Calculated properties

## orthorhombic CH3Cl3Sn (Pnma, No. 62), strained +3.6% in shear between [001] and [010]
r2SCAN+D3(BJ) results
remark: doubtful
hole mass (harmonic mean over directions): 1.427 m_e

## tetragonal Ni2CuIn (P4/mmm, No. 123)
r²SCAN results
density: 9.476 g/cm³
mean distance to the nearest neighbour: 2.605 Å
lattice constant a: 3.830 Å
lattice constant c: 3.533 Å
mean distance from the In site to its 12 nearest neighbours: 2.640 Å